{"compound": "MoP", "space_group": "P6̄m2", "system": "osmium diffusion by exchange with a vacancy, substitutional on the P site, paired with V_P", "method": "r²SCAN", "Q_Bader(Os), lowest-energy state [e]": -0.44, "magnetic moment of Os in the lowest-energy state [μB]": 0, "relaxation volume in the lowest-energy state [Å^3]": -2.6, "shortest Os-P distance in the lowest-energy state [angstrom]": 2.37, "shortest Os-Mo distance in the lowest-energy state [angstrom]": 2.50}
{"compound": "TiN", "space_group": "Fm3̄m", "system": "osmium diffusion by exchange with a vacancy, substitutional on the N site, paired with V_N", "method": "r²SCAN", "net Bader charge of the Os atom in the transition state [e]": -1.26, "local magnetic moment on Os in the transition state [μB]": 0, "relaxation volume at the saddle point [Å^3]": 21.6, "d_min(Os-N) at the TS [angstrom]": 2.04, "d_min(Os-Ti) at the TS [angstrom]": 2.24}